alpha-quartz silicon dioxide, B_i, charge +1, C1 symmetry, local vibrational mode: the 2nd highest of 3
functional: DFT-r2SCAN
remark: the structure may be metastable in r2SCAN
mode kinetic energy fraction on O at 1.31 Å from the defect's B: 0.34
mode kinetic energy fraction on O at 1.30 Å from the defect's B: 0.26
fraction of the mode's kinetic energy localized on the defect's B atom: 0.25
polar angle θ of the displacement relative to c (defect B): 66 °

β-Si3N4(0001) with 6.0 OH and 6.0 NH per nm², reaction O-H* + HfCpCl3 → O-HfCl3* + CpH (HfCpCl3 = trichloro(cyclopentadienyl)hafnium), 1.50 nm² cell
functional: HSE06-D3(BJ)//r2SCAN+rVV10
remark: not checked against measurements; the slab has a lower form
reaction energy before product desorption, relative to the separated reactants: -0.58 eV
ΔE_rxn (separated reactants → separated products): -0.02 eV
desorption energy of the gaseous by-product: 0.56 eV